formula	case	functional	remark	conduction band minimum below the vacuum level [eV]
GeSb2SeTe3	sheet	HSE06@PBE	doubtful	4.22
tungsten(IV) sulfide	sheet, +3% in-plane biaxial strain	revPBE	-	4.38
hafnium(IV) selenide	sheet	PBE+SOC	-	4.94
ScSbSe2Te	sheet	HSE06+D3(BJ)	doubtful	3.88
arsenic(III) selenide	sheet, uniaxially strained in-plane by +1.2%, normal to a shortest lattice vector	PBE0@PBE	-	4.07
Sn2Ge2SSe3	sheet, -0.5% biaxial strain in its plane	rev-vdW-DF2	doubtful	3.44
SnGeSb4Te8	sheet, +2% in-plane biaxial strain	DFT (PBEsol)	-	4.51
MoWS4	sheet, +3% in-plane biaxial strain	rev-vdW-DF2	-	4.70
GeBiSbTe4	sheet, uniaxially strained in-plane by -2%, normal to a shortest lattice vector	DFT (PBE)	doubtful	4.78
Zr2PtS3Se3	sheet	DFT (PBE)	-	4.88
SnPtS2Se2	sheet, +0.8% biaxial strain in its plane	DFT (PBE)	-	4.77
Sb2SeTe2	sheet, uniaxial strain εxx = +1.5%, x ∥ shortest lattice vector	r²SCAN+D3(BJ)	doubtful	4.25
GeBi2Se2Te2	sheet	r2SCAN meta-GGA	doubtful	4.07
stannous iodide	sheet	r2SCAN meta-GGA	-	3.77
WMo3S8	sheet, +1.5% uniaxial strain along a shortest lattice vector	r2SCAN meta-GGA	-	4.41
gallium monosulfide	sheet, uniaxially strained in-plane by -0.8%, normal to a shortest lattice vector	DFT (PBE)	-	3.76